Crystal, Symmetry, Theory, V/N [Å^3/atom]
La3RuTl, "Pm-3m, cubic", DFT (r2SCAN), 33